## InGaZnO<sub>4</sub> in a low-density amorphous state at 5.53 g/cm³, Zn atom (bonded to 4 O; 2.51 Å from the defect) at interstitial H (charge +1; as a hydroxyl; nearest metals Zn at 2.5 Å, Zn at 2.5 Å, In at 2.8 Å, Zn at 3.4 Å and In at 3.5 Å)
HSE06 on r2SCAN geometries results
remark: such values missed their lab check; a learned potential made the glass; the sign means little, as η is near 1
⁶⁷Zn quadrupole coupling C_Q (eQV_zz/h): 16.7 MHz